Computed values

Formula, Space group, System, Functional, Remark, Result
a-In-Ga-O (cation ratio In:Ga = 2:1), -, "In atom (bonded to 6 O at 2.07 to 2.36 Å), defect-free, quenched sample 7", HSE06 on r2SCAN geometries, "such values missed their lab check, which had only other elements; a learned potential made the glass", quadrupole coupling C_Q of ¹¹⁵In 318 MHz
zinc-blende InP, No. 216, "carbon-for-phosphorus substitution complexed with antisite phosphorus on the indium sublattice, charge -1, C3v symmetry, local vibrational mode: the 2nd highest of 6, 2-fold degenerate", HSE06 at r2SCAN's lattice, -, "harmonic wavenumber (64-site cell, one k-point) 412 cm-1"
interstitial O near the interface of amorphous HfO2 on monolayer MoS2, -, "0.1 Å into the monolayer MoS2 from interface 1, bonded to 1 S at charge 0, bonded to 1 H + 1 Hf at charge -2", TASK, one site in one model; the defect moves or rebonds away from this site; the same calculation in HSE06 missed its lab check, transition level above valence band of monolayer MoS2 (0/-2) 1.51 eV
hexagonal YMg2Cu9, No. 194, r2SCAN structure, HSE06 + Boltzmann transport with a constant mean free path, not checked against measurements, "transverse orbital magnetoresistance Δρ/ρ (averaged over three axes, with field times mean free path at 100 T nm) 10 %; transverse orbital magnetoresistance Δρ/ρ (averaged over three axes, with field times mean free path at 1000 T nm) 170 %; longitudinal orbital magnetoresistance Δρ/ρ (averaged over three axes, with field times mean free path at 100 T nm) 5.1 %; longitudinal orbital magnetoresistance Δρ/ρ (averaged over three axes, with field times mean free path at 1000 T nm) 53 %"